Ba3AsAt3 (P21/m, No. 11)
functional: DFT-r2SCAN
volume: 49 Å³/atom

AgPb2SbTe4 (Cmmm)
functional: DFT-PBE
volume: 32 Å³/atom

Na2Si(BO3)2 (R-3m, No. 166)
functional: r2SCAN+rVV10
volume: 9 Å³/atom

Mn3ScO6 (P1, No. 1)
functional: r2SCAN+U+rVV10
volume: 11 Å³/atom